Simulation summary

[PBEsol on r²SCAN geometries] TiN(001)–monoclinic HfO2(010)–TiN(001) sandwich structure, La on Hf's site (2.8 Å into the monoclinic HfO2(010) from the electrode's outer plane; nearest its centre are La at 0.0 Å, O at 2.2 Å and O at 2.4 Å) in a stack (remark: atoms' shifts narrowly missed their lab check; one small model of the interface; the stack has a lower, rebuilt form): defect-induced initial-state ΔEB(Ti 2p) for one atom at a distance of 3.5 Å from the defect center = 0.04 eV, defect-induced initial-state ΔEB(Hf 4f) for one atom at a distance of 3.6 Å from the defect center = 0.01 eV, defect-induced initial-state ΔEB(N 1s) for one atom at a distance of 3.7 Å from the defect center = 0.01 eV